Calculated properties

r²SCAN + spin-orbit coupling run on ScIr3B4 [P63/m], electrons (remark: The undoped crystal's own electrons and holes change the coefficient by 10 μV/K or more up to 10²¹ per cm³ at 300 K, up to 10²¹ at 600 K and up to 10²¹ at 900 K, and the second set's often at heavier doping and lower temperature too. Those values, of which some even have their sign reversed, hang on the overlap, and on giving electrons and holes the same relaxation time. r2SCAN can close a real gap. HSE06 gives these bands no gap) finished: S (600 K, doping 1e+18 cm⁻³) = 26 μV K⁻¹, S (600 K, doping 1e+19 cm⁻³) = 26 μV K⁻¹, S (600 K, doping 1e+20 cm⁻³) = 24 μV K⁻¹, S (600 K, doping 1e+21 cm⁻³) = -12 μV K⁻¹
r²SCAN + spin-orbit coupling run on KC₃O₄N₃ [C2/m], n-type carriers (remark: The undoped crystal's own electrons and holes change the coefficient by 10 μV/K or more up to 10¹⁸ per cm³ at 900 K, and the second set's often at heavier doping and lower temperature too. Those values hang on the gap, and on giving electrons and holes the same relaxation time. r2SCAN usually makes a gap too narrow. HSE06 gives these bands a gap of 1.61 eV) finished: S (600 K, doping 1e+18 cm⁻³) = -679 μV K⁻¹, S (600 K, doping 1e+19 cm⁻³) = -481 μV K⁻¹, S (600 K, doping 1e+20 cm⁻³) = -286 μV K⁻¹, S (600 K, doping 1e+21 cm⁻³) = -105 μV K⁻¹
HSE06 + spin-orbit coupling run on rhombohedral NaAsF6 [R-3], holes (remark: The holes are so heavy that they may hop rather than move in bands, which the calculation assumes) finished: S (600 K, doping 1e+18 cm⁻³) = 982 μV K⁻¹, S (600 K, doping 1e+19 cm⁻³) = 784 μV K⁻¹, S (600 K, doping 1e+20 cm⁻³) = 585 μV K⁻¹, S (600 K, doping 1e+21 cm⁻³) = 387 μV K⁻¹
HSE06 + spin-orbit coupling run on AgBiIn₄S₈ [R3m], hole carriers finished: S (600 K, doping 1e+18 cm⁻³) = 608 μV K⁻¹, S (600 K, doping 1e+19 cm⁻³) = 510 μV K⁻¹, S (600 K, doping 1e+20 cm⁻³) = 312 μV K⁻¹, S (600 K, doping 1e+21 cm⁻³) = 106 μV K⁻¹
r²SCAN + spin-orbit coupling run on SiS2 [P21/c], holes finished: S (600 K, doping 1e+18 cm⁻³) = 777 μV K⁻¹, S (600 K, doping 1e+19 cm⁻³) = 579 μV K⁻¹, S (600 K, doping 1e+20 cm⁻³) = 381 μV K⁻¹, S (600 K, doping 1e+21 cm⁻³) = 186 μV K⁻¹
HSE06 + spin-orbit coupling run on β-Ga₂Se₃, n-type carriers finished: S (600 K, doping 1e+18 cm⁻³) = -375 μV K⁻¹, S (600 K, doping 1e+19 cm⁻³) = -193 μV K⁻¹, S (600 K, doping 1e+20 cm⁻³) = -107 μV K⁻¹
r²SCAN + spin-orbit coupling run on BiIn2Te4 [P4/nnc], holes (remark: The undoped crystal's own electrons and holes change the coefficient by 10 μV/K or more up to 10¹⁸ per cm³ at 900 K, and the second set's often at heavier doping and lower temperature too. Those values hang on the gap, and on giving electrons and holes the same relaxation time. r2SCAN usually makes a gap too narrow. HSE06 gives these bands a gap of 1.17 eV) finished: S (600 K, doping 1e+18 cm⁻³) = 590 μV K⁻¹, S (600 K, doping 1e+19 cm⁻³) = 392 μV K⁻¹, S (600 K, doping 1e+20 cm⁻³) = 200 μV K⁻¹, S (600 K, doping 1e+21 cm⁻³) = 54 μV K⁻¹
HSE06 + spin-orbit coupling run on ReO2F3 [P21/c], holes (remark: The holes are so heavy that they may hop rather than move in bands, which the calculation assumes) finished: S (600 K, doping 1e+18 cm⁻³) = 870 μV K⁻¹, S (600 K, doping 1e+19 cm⁻³) = 671 μV K⁻¹, S (600 K, doping 1e+20 cm⁻³) = 473 μV K⁻¹, S (600 K, doping 1e+21 cm⁻³) = 274 μV K⁻¹
HSE06 + spin-orbit coupling run on Pb₂PdBr₆ [P2₁/c], hole carriers finished: S (600 K, doping 1e+18 cm⁻³) = 707 μV K⁻¹, S (600 K, doping 1e+19 cm⁻³) = 509 μV K⁻¹, S (600 K, doping 1e+20 cm⁻³) = 311 μV K⁻¹, S (600 K, doping 1e+21 cm⁻³) = 119 μV K⁻¹
HSE06 + spin-orbit coupling run on BaAg₂SnSeS₃ [P1], hole carriers finished: S (600 K, doping 1e+18 cm⁻³) = 480 μV K⁻¹, S (600 K, doping 1e+19 cm⁻³) = 286 μV K⁻¹, S (600 K, doping 1e+20 cm⁻³) = 116 μV K⁻¹
r²SCAN + spin-orbit coupling run on TlSn₂Br₅ [I4/mcm], n-type carriers finished: S (600 K, doping 1e+18 cm⁻³) = -568 μV K⁻¹, S (600 K, doping 1e+19 cm⁻³) = -370 μV K⁻¹, S (600 K, doping 1e+20 cm⁻³) = -180 μV K⁻¹, S (600 K, doping 1e+21 cm⁻³) = -72 μV K⁻¹
HSE06 + spin-orbit coupling run on anorthite (CaAl₂Si₂O₈) [P1̄], n-type carriers finished: S (600 K, doping 1e+18 cm⁻³) = -486 μV K⁻¹, S (600 K, doping 1e+19 cm⁻³) = -290 μV K⁻¹, S (600 K, doping 1e+20 cm⁻³) = -118 μV K⁻¹